Computed values

molybdenum(IV) selenide (space group #194), cleavage on the (0001) plane, 2H by r²SCAN+rVV10 (remark: this method missed its lab check; leaves out plastic flow and lattice trapping) => Griffith mode-I fracture toughness 0.132 MPa m^0.5
decomposition of Si$_2$H$_6$* to SiH$_3$SiH$_2$* + H* over silicon-terminated tetragonal MoSi$_2$(112) with preadsorbed fluorine (16.9 atoms/nm²), in-plane cell area 1.24 nm² by harmonic transition-state theory on rev-vdW-DF2 (remark: this method missed its lab check on clean surfaces' barriers; the surface itself rearranges; the layer rearranges into a higher form than its reference, and a lower one may exist; the layer has a lower arrangement that the search missed; may include a further rebuilding of the surface) => log10 of the backward rate constant in s⁻¹ (300 °C, per site at unit coverages) 7.7
As vacancy with 2 added H near the interface of Al$_2$O$_3$ on As-terminated In$_{0.5}$Ga$_{0.5}$As(001), 1.1 Å below the upper Al$_2$O$_3$/As-terminated In$_{0.5}$Ga$_{0.5}$As(001) interface (interface 1), in the In$_{0.5}$Ga$_{0.5}$As by HSE06 (remark: one site in one model) => net spin moment (charge state 0) 1 μB, largest Hirshfeld spin of one atom, on In (charge state 0) 0.34 μB
NO adsorbate on a clean GaN(10$\bar{1}$0) substrate, molecular adsorbate, areal density 1.01 nm⁻² by ωB97M-V//r²SCAN+rVV10 (remark: not checked against measurements) => adsorption energy (negative if bound) -0.83 eV